Simulation summary

Within HISS, Pd₂PtV (P4/mmm) (remark: without LO-TO splitting) is found to have a highest zone-center phonon of 215 cm-1. Within HISS+SOC, AlAu₂Zn (P4/mmm) is found to have a volume of 16 Å³/atom. Within GGA-PBEsol, manganous oxide (P4₂/mmc) (remark: not the ground state) is found to have a lowest optical phonon at the zone centre (negative if imaginary) of 202.5 cm⁻¹. Within r²SCAN+D3(BJ), HfOI2 (Cm) is found to have a volume of 24 Å³/atom. Within mBEEF, CaZn2SSe2 (I-4m2) is found to have a formation energy of -1.1 eV/atom. Within r²SCAN+SOC, Pd7Zn (I4/mmm) is found to have a density of states within about 0.2 eV of the Fermi level of 1.204 states/eV per atom. AsK₄Na₂P (P6̄m2) was studied in r²SCANh, where its calculated smallest direct gap equals 1.104 eV. Within r2SCAN meta-GGA, AlAs₅GaIn₂Sb (Cm) (+3% uniaxial strain along [001]) is found to have a lattice constant a of 20.94 Å, a lattice constant b of 4.131 Å, a lattice constant c of 6.358 Å, a density of 5.061 g/cm³, a mean distance to the nearest neighbour of 2.524 Å and a shortest distance from Al to its first shell of neighbours of 2.442 Å. Cd₂SSe₂Zn (Imm2) was studied in MACE-MPA-0 (machine-learned potential), where its formation energy equals -0.7 eV/atom. Within SCAN, AuTe₂Ti₆ (P6̄2m) is found to have a formation energy of -0.6 eV/atom. HfSSe₃Sn (P3m1) (at 1.5 GPa) was studied in rVV10, where its volume equals 25 Å³/atom. Ag₄TiY (Cmmm) (on the lattice of YScAg4) was studied in HSE12s, where its calculated band gap equals 0.0 eV. NiCuSn (I4/mmm) was studied in DFT-LDA (remark: without LO-TO splitting), where its highest zone-center phonon equals 245 cm-1. Within HSE06 hybrid DFT, HgMgSe₂ (P3m1) is found to have a calculated band gap of 0.9 eV. InLaY₂ (P4/mmm) was studied in r2SCAN meta-GGA, where its formation energy equals -0.3 eV/atom. monoclinic wolframite scandium orthoniobate was studied in r²SCAN+SOC, where its volume equals 12 Å³/atom.